Calculated properties

Crystal  Space group  Case  Theory  Mean interatomic distance between molybdenum and its 10 nearest neighbouring atoms [Å]
ordered Mo0.5W0.5Ge2  Cmmm  periodic 1/1 multilayer  r2SCAN meta-GGA  2.711